DFT results

[HSE] ordered Hf0.5Zr0.5O2 (Pc, monoclinic), pair made of Zr-site Y and Zr-site Y, polar orthorhombic phase, Hf and Zr in alternate (001) planes, charge -1, spin 1/2, about C1 symmetry, nucleus: Zr with 7 O at 1.98 to 2.27 Å, 3.09 Å from the atom with the most spin (remark: this charge is never the stable one; the isotropic part is numerically unsure by about 3 MHz; the isotropic part lacks core polarization): isotropic ⁹¹Zr hyperfine coupling a = 2.77 MHz